Relaxed structures from a DFT study of the etch step (*O)3Si(OH) + H2O(g) → (*O)2Si(OH)2 + *OH (H2O breaking the Si-O back bond) on α-quartz SiO2(10-10) with 7.6 vicinal silanols per nm²

They can include metastable forms, forms that only their symmetry keeps from distorting, and reference structures, such as a clean host or a free molecule. Many lattices were held, and may come from another functional. Learned potentials proposed many of the starting structures, and made any amorphous part.

A slab (22 H, 71 O and 30 Si atoms), relaxed in r2SCAN+rVV10 with the first 50 atoms held:
123
Lattice="11.1211 0 0 0.9374 11.7659 0 0 0 25" pbc="T T F"
O 2.27 1.44 6
O 9.13 3.794 6
O 4.869 6.147 6
O 11.729 8.5 6
O 7.468 10.853 6
H 9.507 0.821 6.15
H 1.326 1.627 6.058
H 5.245 3.174 6.15
H 8.186 3.98 6.058
H 0.985 5.527 6.15
H 3.925 6.333 6.058
H 7.845 7.88 6.15
H 10.785 8.686 6.058
H 3.584 10.234 6.15
H 6.524 11.04 6.058
O 10.154 1.363 6.607
O 5.893 3.716 6.607
O 1.633 6.069 6.607
O 8.493 8.422 6.607
O 4.232 10.776 6.607
Si 2.844 0.477 7.166
Si 9.704 2.83 7.166
Si 5.443 5.183 7.166
Si 1.182 7.536 7.166
Si 8.042 9.889 7.166
O 4.239 1.069 7.729
O 11.099 3.422 7.729
O 6.838 5.776 7.729
O 2.577 8.129 7.729
O 9.437 10.482 7.729
O 1.736 0.404 8.335
O 8.596 2.757 8.335
O 4.335 5.111 8.335
O 11.195 7.464 8.335
O 6.935 9.817 8.335
O 6.589 1.14 8.897
O 2.328 3.493 8.897
O 9.188 5.846 8.897
O 4.928 8.199 8.897
O 11.788 10.553 8.897
Si 5.005 1.33 9.123
Si 0.744 3.684 9.123
Si 7.604 6.037 9.123
Si 3.343 8.39 9.123
Si 10.203 10.743 9.123
Si 8.002 1.723 9.425
Si 3.741 4.076 9.425
Si 10.601 6.429 9.425
Si 6.34 8.782 9.425
Si 2.079 11.135 9.425
O 9.009 0.484 9.653
O 4.745 2.836 9.652
O 0.483 5.188 9.654
O 7.343 7.542 9.653
O 3.083 9.896 9.65
O 4.454 0.286 10.231
O 11.317 2.63 10.21
O 7.052 4.99 10.225
O 2.796 7.344 10.222
O 9.614 9.687 10.193
O 0.954 0.151 10.822
O 7.803 2.504 10.82
O 3.557 4.869 10.818
O 10.388 7.212 10.816
O 6.13 9.565 10.82
Si 0.667 1.638 11.387
Si 7.471 3.973 11.404
Si 3.207 6.336 11.409
Si 10.019 8.681 11.383
Si 5.821 11.038 11.414
O 2.028 2.213 12.057
O 8.803 4.534 12.136
O 11.331 9.281 12.108
O 7.163 11.605 12.118
O 4.512 6.908 12.183
O 6.222 3.847 12.422
O 1.924 6.207 12.38
O 8.76 8.544 12.381
O 10.587 1.568 12.452
O 4.588 10.922 12.454
O 2.594 9.306 13.221
O 9.551 11.763 13.216
O 4.304 2.27 13.419
O 11.149 4.642 13.405
O 6.854 7.032 13.446
Si 7.031 0.183 13.477
Si 2.72 2.561 13.474
Si 9.559 4.89 13.518
Si 1.024 9.591 13.461
Si 10.047 0.614 13.644
Si 5.264 7.258 13.574
Si 5.762 2.939 13.685
Si 1.482 5.32 13.66
Si 8.329 7.674 13.683
Si 4.003 9.999 13.651
O 6.801 1.727 13.902
O 2.537 4.113 13.854
O 9.355 6.443 13.879
O 11.999 11.145 13.868
O 5.029 8.802 13.981
O 2.073 1.627 14.659
O 9.006 3.934 14.727
O 11.618 8.631 14.676
O 7.506 10.976 14.682
O 4.729 6.268 14.762
H 2.48 0.005 14.878
H 1.147 1.768 14.921
O 10.11 1.463 15.02
H 9.677 2.343 15.017
O 5.873 3.82 15.038
H 8.074 4.008 14.993
H 5.443 4.704 15.032
O 1.639 6.205 15.003
H 3.79 6.312 15.011
H 1.209 7.088 15.005
O 8.53 8.57 15.007
H 10.686 8.692 14.952
H 8.129 9.474 14.991
O 3.837 10.886 14.996
H 6.941 11.354 15.427
H 5.097 11.473 16.132
O 4.985 0.058 16.528
H 4.862 1.01 16.601

A slab (22 H, 71 O and 30 Si atoms), relaxed in r2SCAN+rVV10 with the first 50 atoms held:
123
Lattice="11.1211 0 0 0.9374 11.7659 0 0 0 25" pbc="T T F"
O 2.27 1.44 6
O 9.13 3.794 6
O 4.869 6.147 6
O 11.729 8.5 6
O 7.468 10.853 6
H 9.507 0.821 6.15
H 1.326 1.627 6.058
H 5.245 3.174 6.15
H 8.186 3.98 6.058
H 0.985 5.527 6.15
H 3.925 6.333 6.058
H 7.845 7.88 6.15
H 10.785 8.686 6.058
H 3.584 10.234 6.15
H 6.524 11.04 6.058
O 10.154 1.363 6.607
O 5.893 3.716 6.607
O 1.633 6.069 6.607
O 8.493 8.422 6.607
O 4.232 10.776 6.607
Si 2.844 0.477 7.166
Si 9.704 2.83 7.166
Si 5.443 5.183 7.166
Si 1.182 7.536 7.166
Si 8.042 9.889 7.166
O 4.239 1.069 7.729
O 11.099 3.422 7.729
O 6.838 5.776 7.729
O 2.577 8.129 7.729
O 9.437 10.482 7.729
O 1.736 0.404 8.335
O 8.596 2.757 8.335
O 4.335 5.111 8.335
O 11.195 7.464 8.335
O 6.935 9.817 8.335
O 6.589 1.14 8.897
O 2.328 3.493 8.897
O 9.188 5.846 8.897
O 4.928 8.199 8.897
O 11.788 10.553 8.897
Si 5.005 1.33 9.123
Si 0.744 3.684 9.123
Si 7.604 6.037 9.123
Si 3.343 8.39 9.123
Si 10.203 10.743 9.123
Si 8.002 1.723 9.425
Si 3.741 4.076 9.425
Si 10.601 6.429 9.425
Si 6.34 8.782 9.425
Si 2.079 11.135 9.425
O 0.485 5.191 9.65
O 9.005 0.482 9.656
O 4.743 2.834 9.658
O 7.349 7.544 9.654
O 3.078 9.893 9.65
O 4.468 0.255 10.184
O 11.321 2.644 10.234
O 7.016 4.986 10.2
O 2.789 7.343 10.232
O 9.66 9.691 10.22
O 0.961 0.168 10.813
O 7.793 2.509 10.817
O 3.526 4.85 10.819
O 10.409 7.209 10.823
O 6.114 9.557 10.825
Si 0.628 1.63 11.415
Si 7.417 3.973 11.385
Si 3.19 6.315 11.41
Si 10.086 8.683 11.398
Si 5.852 11.054 11.393
O 7.259 11.576 12.029
O 8.72 4.572 12.131
O 4.53 6.855 12.144
O 1.928 2.226 12.182
O 11.406 9.246 12.154
O 10.487 1.482 12.414
O 6.152 3.837 12.382
O 1.961 6.171 12.445
O 8.845 8.582 12.421
O 4.628 11.149 12.427
O 11.09 4.62 13.289
O 6.889 7.035 13.258
Si 6.992 0.167 13.448
H 4.72 11 13.377
O 9.519 11.685 13.418
O 4.249 2.349 13.494
Si 9.516 4.879 13.496
Si 5.31 7.181 13.505
Si 2.651 2.542 13.595
Si 8.33 7.659 13.643
Si 0.884 9.557 13.619
Si 10.031 0.603 13.692
Si 5.741 2.948 13.676
Si 1.394 5.3 13.69
O 2.43 9.112 13.705
O 6.76 1.71 13.829
O 9.34 6.432 13.906
O 11.988 11.139 13.932
O 2.391 4.078 14.033
O 5.001 8.676 14.038
O 7.317 10.969 14.629
O 8.985 3.913 14.703
O 4.828 6.155 14.696
Si 3.657 9.242 14.75
O 2.105 1.515 14.752
O 11.236 8.703 14.781
H 0.694 7.019 14.94
H 6.399 11.078 14.914
O 10.159 1.503 15.029
H 1.177 1.621 15.025
H 9.726 2.386 15.015
O 6.009 3.817 15.016
H 8.043 3.948 14.954
H 5.564 4.694 15.04
O 1.287 6.241 15.006
O 8.379 8.536 15.006
H 10.286 8.818 14.98
H 7.947 9.419 14.97
O 4.122 10.758 15.112
H 3.552 11.556 15.089
H 4.389 6.601 15.438
H 2.535 7.783 16.011
O 3.345 8.312 16.053

A slab (22 H, 71 O and 30 Si atoms), relaxed in r2SCAN+rVV10 with the first 50 atoms held:
123
Lattice="11.1211 0 0 0.9374 11.7659 0 0 0 25" pbc="T T F"
O 2.27 1.44 6
O 9.13 3.794 6
O 4.869 6.147 6
O 11.729 8.5 6
O 7.468 10.853 6
H 9.507 0.821 6.15
H 1.326 1.627 6.058
H 5.245 3.174 6.15
H 8.186 3.98 6.058
H 0.985 5.527 6.15
H 3.925 6.333 6.058
H 7.845 7.88 6.15
H 10.785 8.686 6.058
H 3.584 10.234 6.15
H 6.524 11.04 6.058
O 10.154 1.363 6.607
O 5.893 3.716 6.607
O 1.633 6.069 6.607
O 8.493 8.422 6.607
O 4.232 10.776 6.607
Si 2.844 0.477 7.166
Si 9.704 2.83 7.166
Si 5.443 5.183 7.166
Si 1.182 7.536 7.166
Si 8.042 9.889 7.166
O 4.239 1.069 7.729
O 11.099 3.422 7.729
O 6.838 5.776 7.729
O 2.577 8.129 7.729
O 9.437 10.482 7.729
O 1.736 0.404 8.335
O 8.596 2.757 8.335
O 4.335 5.111 8.335
O 11.195 7.464 8.335
O 6.935 9.817 8.335
O 6.589 1.14 8.897
O 2.328 3.493 8.897
O 9.188 5.846 8.897
O 4.928 8.199 8.897
O 11.788 10.553 8.897
Si 5.005 1.33 9.123
Si 0.744 3.684 9.123
Si 7.604 6.037 9.123
Si 3.343 8.39 9.123
Si 10.203 10.743 9.123
Si 8.002 1.723 9.425
Si 3.741 4.076 9.425
Si 10.601 6.429 9.425
Si 6.34 8.782 9.425
Si 2.079 11.135 9.425
O 9.005 0.482 9.655
O 4.744 2.835 9.653
O 0.484 5.189 9.651
O 7.348 7.543 9.653
O 3.083 9.896 9.652
O 4.453 0.285 10.226
O 11.318 2.638 10.222
O 7.012 4.981 10.191
O 2.793 7.346 10.231
O 9.654 9.689 10.21
O 0.956 0.163 10.818
O 7.788 2.505 10.815
O 3.531 4.858 10.82
O 10.414 7.212 10.821
O 6.142 9.564 10.819
Si 0.605 1.629 11.409
Si 7.415 3.973 11.382
Si 3.221 6.331 11.414
Si 10.124 8.698 11.387
Si 5.808 11.033 11.405
O 8.724 4.577 12.109
O 4.562 6.894 12.122
O 11.483 9.274 12.06
O 7.136 11.594 12.143
O 1.909 2.199 12.186
O 10.44 1.5 12.377
O 6.154 3.834 12.376
O 8.92 8.627 12.448
O 4.555 10.906 12.418
O 1.985 6.214 12.452
O 11.109 4.599 13.214
O 6.95 7.056 13.219
O 4.25 2.331 13.449
O 2.637 9.336 13.426
O 9.481 11.705 13.409
Si 6.953 0.186 13.525
Si 9.541 4.887 13.459
Si 5.367 7.244 13.48
Si 1.053 9.624 13.477
Si 2.658 2.551 13.577
Si 1.396 5.293 13.648
Si 8.383 7.675 13.643
Si 9.999 0.617 13.66
Si 5.725 2.971 13.684
Si 4.099 10.001 13.685
O 6.75 1.74 13.884
O 9.4 6.442 13.865
O 5.138 8.789 13.899
O 11.992 11.177 13.853
O 2.42 4.095 13.983
O 9.015 3.93 14.678
O 4.908 6.276 14.691
O 11.526 8.693 14.663
O 7.34 10.995 14.733
O 2.125 1.56 14.765
H 8.082 3.989 14.95
H 0.802 7.065 14.873
H 10.596 8.831 14.918
H 2.848 0 15.037
O 10.16 1.505 15.001
H 1.187 1.607 15.017
H 9.73 2.389 15.002
O 5.933 3.874 15.003
H 5.53 4.778 14.99
O 1.223 6.182 14.991
O 8.449 8.524 15.018
H 8.015 9.404 15.019
O 4.22 10.885 15.036
H 6.407 11.061 14.996
H 4.337 6.662 15.428
H 2.484 6.791 16.115
O 3.307 7.148 16.509
H 3.18 8.1 16.58

A slab (22 H, 71 O and 30 Si atoms), relaxed in r2SCAN+rVV10 with the first 50 atoms held:
123
Lattice="11.1211 0 0 0.9374 11.7659 0 0 0 25" pbc="T T F"
O 2.27 1.44 6
O 9.13 3.794 6
O 4.869 6.147 6
O 11.729 8.5 6
O 7.468 10.853 6
H 9.507 0.821 6.15
H 1.326 1.627 6.058
H 5.245 3.174 6.15
H 8.186 3.98 6.058
H 0.985 5.527 6.15
H 3.925 6.333 6.058
H 7.845 7.88 6.15
H 10.785 8.686 6.058
H 3.584 10.234 6.15
H 6.524 11.04 6.058
O 10.154 1.363 6.607
O 5.893 3.716 6.607
O 1.633 6.069 6.607
O 8.493 8.422 6.607
O 4.232 10.776 6.607
Si 2.844 0.477 7.166
Si 9.704 2.83 7.166
Si 5.443 5.183 7.166
Si 1.182 7.536 7.166
Si 8.042 9.889 7.166
O 4.239 1.069 7.729
O 11.099 3.422 7.729
O 6.838 5.776 7.729
O 2.577 8.129 7.729
O 9.437 10.482 7.729
O 1.736 0.404 8.335
O 8.596 2.757 8.335
O 4.335 5.111 8.335
O 11.195 7.464 8.335
O 6.935 9.817 8.335
O 6.589 1.14 8.897
O 2.328 3.493 8.897
O 9.188 5.846 8.897
O 4.928 8.199 8.897
O 11.788 10.553 8.897
Si 5.005 1.33 9.123
Si 0.744 3.684 9.123
Si 7.604 6.037 9.123
Si 3.343 8.39 9.123
Si 10.203 10.743 9.123
Si 8.002 1.723 9.425
Si 3.741 4.076 9.425
Si 10.601 6.429 9.425
Si 6.34 8.782 9.425
Si 2.079 11.135 9.425
O 9.005 0.482 9.655
O 4.744 2.835 9.654
O 0.484 5.189 9.651
O 7.347 7.543 9.653
O 3.083 9.896 9.651
O 4.453 0.284 10.224
O 11.318 2.64 10.223
O 7.012 4.98 10.191
O 2.79 7.345 10.228
O 9.656 9.689 10.211
O 0.957 0.164 10.817
O 7.789 2.505 10.816
O 3.531 4.86 10.82
O 10.416 7.213 10.822
O 6.144 9.563 10.819
Si 0.604 1.628 11.41
Si 7.416 3.973 11.381
Si 3.216 6.332 11.413
Si 10.133 8.701 11.388
Si 5.805 11.03 11.404
O 8.724 4.576 12.11
O 4.55 6.9 12.129
O 11.496 9.279 12.054
O 7.134 11.592 12.141
O 1.907 2.2 12.189
O 10.44 1.497 12.379
O 6.155 3.832 12.376
O 1.975 6.214 12.445
O 4.551 10.897 12.412
O 8.936 8.632 12.457
O 11.105 4.598 13.227
O 6.95 7.063 13.195
O 2.643 9.343 13.431
O 9.479 11.699 13.407
Si 6.951 0.179 13.524
O 4.25 2.333 13.454
Si 9.535 4.887 13.464
Si 5.37 7.248 13.479
Si 1.06 9.622 13.478
Si 2.658 2.555 13.578
Si 1.392 5.296 13.645
Si 8.379 7.678 13.64
Si 9.995 0.612 13.66
Si 5.73 2.966 13.682
Si 4.105 10.004 13.693
O 6.751 1.734 13.882
O 9.391 6.441 13.87
O 5.143 8.789 13.903
O 11.989 11.174 13.859
O 2.421 4.101 13.981
O 11.525 8.679 14.649
O 9.006 3.929 14.68
O 4.942 6.258 14.681
O 7.333 10.993 14.733
O 2.125 1.573 14.773
H 8.068 3.979 14.94
H 0.848 7.084 14.891
H 10.6 8.821 14.911
H 2.871 0.014 15.034
O 10.149 1.503 15
H 1.182 1.603 15.01
H 9.719 2.387 14.995
O 5.943 3.87 15.001
H 5.563 4.786 14.955
O 1.235 6.181 14.994
O 8.423 8.517 15.021
H 7.992 9.398 15.02
O 4.254 10.906 15.026
H 6.396 11.055 14.985
H 4.341 6.541 15.442
H 2.488 6.508 16.153
O 3.316 6.827 16.576
H 3.439 6.303 17.373

A slab (22 H, 71 O and 30 Si atoms), relaxed in r2SCAN+rVV10 with the first 50 atoms held:
123
Lattice="11.1211 0 0 0.9374 11.7659 0 0 0 25" pbc="T T F"
O 2.27 1.44 6
O 9.13 3.794 6
O 4.869 6.147 6
O 11.729 8.5 6
O 7.468 10.853 6
H 9.507 0.821 6.15
H 1.326 1.627 6.058
H 5.245 3.174 6.15
H 8.186 3.98 6.058
H 0.985 5.527 6.15
H 3.925 6.333 6.058
H 7.845 7.88 6.15
H 10.785 8.686 6.058
H 3.584 10.234 6.15
H 6.524 11.04 6.058
O 10.154 1.363 6.607
O 5.893 3.716 6.607
O 1.633 6.069 6.607
O 8.493 8.422 6.607
O 4.232 10.776 6.607
Si 2.844 0.477 7.166
Si 9.704 2.83 7.166
Si 5.443 5.183 7.166
Si 1.182 7.536 7.166
Si 8.042 9.889 7.166
O 4.239 1.069 7.729
O 11.099 3.422 7.729
O 6.838 5.776 7.729
O 2.577 8.129 7.729
O 9.437 10.482 7.729
O 1.736 0.404 8.335
O 8.596 2.757 8.335
O 4.335 5.111 8.335
O 11.195 7.464 8.335
O 6.935 9.817 8.335
O 6.589 1.14 8.897
O 2.328 3.493 8.897
O 9.188 5.846 8.897
O 4.928 8.199 8.897
O 11.788 10.553 8.897
Si 5.005 1.33 9.123
Si 0.744 3.684 9.123
Si 7.604 6.037 9.123
Si 3.343 8.39 9.123
Si 10.203 10.743 9.123
Si 8.002 1.723 9.425
Si 3.741 4.076 9.425
Si 10.601 6.429 9.425
Si 6.34 8.782 9.425
Si 2.079 11.135 9.425
O 3.085 9.896 9.649
O 9.007 0.484 9.65
O 4.744 2.836 9.655
O 0.483 5.189 9.656
O 7.345 7.543 9.653
O 4.474 0.283 10.222
O 11.325 2.636 10.223
O 7.018 4.981 10.192
O 2.78 7.342 10.226
O 9.666 9.697 10.232
O 0.954 0.153 10.818
O 7.79 2.505 10.815
O 3.505 4.85 10.82
O 10.392 7.207 10.822
O 6.156 9.575 10.82
Si 0.627 1.624 11.402
Si 7.426 3.975 11.379
Si 3.233 6.334 11.402
Si 10.113 8.69 11.414
Si 5.912 11.067 11.396
O 1.959 2.172 12.147
O 8.746 4.559 12.105
O 4.6 6.877 12.056
O 11.484 9.22 12.087
O 7.284 11.629 12.054
O 10.489 1.515 12.403
O 6.167 3.849 12.378
O 2.039 6.228 12.501
O 8.914 8.614 12.488
O 4.73 11.04 12.492
O 2.763 9.396 13.13
O 11.139 4.583 13.191
O 6.972 6.927 13.157
O 4.297 2.285 13.423
Si 9.568 4.879 13.445
Si 5.407 7.228 13.411
Si 1.181 9.599 13.428
O 9.558 11.716 13.428
Si 7.033 0.206 13.483
Si 2.705 2.484 13.544
Si 1.44 5.233 13.617
Si 4.186 9.997 13.599
Si 10.09 0.584 13.67
Si 5.751 2.965 13.672
Si 8.357 7.632 13.655
O 5.248 8.798 13.761
O 0.973 11.153 13.812
O 6.807 1.758 13.864
O 9.419 6.424 13.877
O 2.447 4.028 13.956
O 2.173 1.493 14.732
O 9.094 3.907 14.678
O 4.837 6.349 14.658
H 0.704 7.784 14.71
O 0.718 8.76 14.728
O 7.371 11.008 14.658
H 6.445 11.103 14.927
H 1.229 1.531 14.971
O 10.281 1.466 15.019
H 9.839 2.341 15.014
O 5.893 3.873 14.999
H 8.173 3.97 14.979
H 5.472 4.764 14.99
O 1.251 6.161 14.953
O 8.191 8.406 15.047
H 7.93 9.346 15.012
O 4.175 10.746 15.045
H 3.766 11.638 15.058
H 4.271 6.876 15.283
H 0.905 5.75 15.75
H 2.464 8.217 15.814
O 3.355 8.032 16.151
H 3.761 8.906 16.239

A slab (22 H, 71 O and 30 Si atoms), relaxed in r2SCAN+rVV10 with the first 50 atoms held:
123
Lattice="11.1211 0 0 0.9374 11.7659 0 0 0 25" pbc="T T F"
O 2.27 1.44 6
O 9.13 3.794 6
O 4.869 6.147 6
O 11.729 8.5 6
O 7.468 10.853 6
H 9.507 0.821 6.15
H 1.326 1.627 6.058
H 5.245 3.174 6.15
H 8.186 3.98 6.058
H 0.985 5.527 6.15
H 3.925 6.333 6.058
H 7.845 7.88 6.15
H 10.785 8.686 6.058
H 3.584 10.234 6.15
H 6.524 11.04 6.058
O 10.154 1.363 6.607
O 5.893 3.716 6.607
O 1.633 6.069 6.607
O 8.493 8.422 6.607
O 4.232 10.776 6.607
Si 2.844 0.477 7.166
Si 9.704 2.83 7.166
Si 5.443 5.183 7.166
Si 1.182 7.536 7.166
Si 8.042 9.889 7.166
O 4.239 1.069 7.729
O 11.099 3.422 7.729
O 6.838 5.776 7.729
O 2.577 8.129 7.729
O 9.437 10.482 7.729
O 1.736 0.404 8.335
O 8.596 2.757 8.335
O 4.335 5.111 8.335
O 11.195 7.464 8.335
O 6.935 9.817 8.335
O 6.589 1.14 8.897
O 2.328 3.493 8.897
O 9.188 5.846 8.897
O 4.928 8.199 8.897
O 11.788 10.553 8.897
Si 5.005 1.33 9.123
Si 0.744 3.684 9.123
Si 7.604 6.037 9.123
Si 3.343 8.39 9.123
Si 10.203 10.743 9.123
Si 8.002 1.723 9.425
Si 3.741 4.076 9.425
Si 10.601 6.429 9.425
Si 6.34 8.782 9.425
Si 2.079 11.135 9.425
O 9.009 0.483 9.654
O 4.745 2.836 9.653
O 0.483 5.188 9.655
O 7.343 7.541 9.653
O 3.082 9.896 9.652
O 4.455 0.286 10.231
O 11.316 2.629 10.209
O 7.053 4.991 10.226
O 2.796 7.343 10.221
O 9.613 9.687 10.192
O 0.956 0.153 10.821
O 7.805 2.505 10.819
O 3.557 4.869 10.819
O 10.389 7.211 10.816
O 6.131 9.564 10.82
Si 0.664 1.638 11.387
Si 7.47 3.973 11.405
Si 3.207 6.335 11.409
Si 10.018 8.68 11.382
Si 5.823 11.038 11.414
O 2.021 2.216 12.062
O 8.799 4.534 12.142
O 11.328 9.281 12.11
O 7.167 11.602 12.117
O 4.512 6.908 12.184
O 10.58 1.566 12.447
O 6.216 3.843 12.417
O 1.924 6.208 12.381
O 8.758 8.542 12.379
O 4.59 10.923 12.455
O 2.592 9.309 13.219
O 9.549 11.763 13.224
O 4.298 2.278 13.422
O 11.146 4.646 13.406
O 6.852 7.036 13.447
Si 7.028 0.183 13.479
Si 2.714 2.563 13.479
Si 9.555 4.892 13.523
Si 1.023 9.594 13.46
Si 10.045 0.616 13.643
Si 5.262 7.26 13.574
Si 5.759 2.94 13.684
Si 1.479 5.323 13.662
Si 8.328 7.676 13.683
Si 4 10.002 13.65
O 6.795 1.726 13.902
O 2.532 4.116 13.859
O 9.354 6.446 13.882
O 12 11.149 13.865
O 5.024 8.803 13.983
O 2.067 1.631 14.665
O 9.006 3.937 14.734
O 11.618 8.639 14.681
O 7.504 10.975 14.684
O 4.728 6.269 14.763
H 2.476 0.01 14.878
H 1.134 1.759 14.912
O 10.116 1.466 15.019
H 9.682 2.347 15.017
O 5.881 3.827 15.033
H 8.072 4.003 14.994
H 5.448 4.709 15.03
O 1.633 6.211 15.004
H 3.789 6.314 15.012
H 1.206 7.096 15.001
O 8.531 8.576 15.006
H 10.685 8.696 14.952
H 8.128 9.48 14.988
O 3.828 10.889 14.996
H 6.931 11.346 15.427
H 5.086 11.46 16.131
O 4.982 0.025 16.528
H 4.87 0.973 16.648
